DFT results

Crystal  Space group  System  Theory  Result
rock-salt scandium monophosphide  Fm-3m, No. 225  -  PBEsol  N(E) within ~0.2 eV of E$_{F}$ 0.132 states/eV per atom; VRH shear modulus G 66.18 GPa; Hill-averaged Young's modulus 163.9 GPa; C$_{11}$ 241.3 GPa; C$_{12}$ 35.80 GPa; C$_{44}$ 48.93 GPa
Ga$_{2}$Y  P6/mmm, No. 191  at 2 gigapascals  PBEsol  N(E) within ~0.2 eV of E$_{F}$ 0.421 states/eV per atom; average v$_{F}$ 6.274 10⁵ m/s; intraband plasma frequency ω$_{p}$ (isotropic average) 4.901 eV; basal-plane Drude plasma energy ħω_p 5.218 eV; free-carrier plasma energy in the c direction 4.194 eV; ρ$_{0λ}$ averaged over transport directions 14.27 10⁻¹⁶ Ω m²
indium monophosphide  -  +1% strain applied along the [111] axis  PBEsol  lowest zone-centre optic mode frequency (negative when imaginary) 292.4 cm⁻¹
bct elemental tin  I4/mmm, No. 139  -  PBE  N(E) within ~0.2 eV of E$_{F}$ 0.548 states/eV per atom; average v$_{F}$ 14.90 10⁵ m/s; intraband plasma frequency ω$_{p}$ (isotropic average) 10.97 eV; basal-plane Drude plasma energy ħω_p 11.14 eV; free-carrier plasma energy in the c direction 10.61 eV; ρ$_{0λ}$ averaged over transport directions 6.285 10⁻¹⁶ Ω m²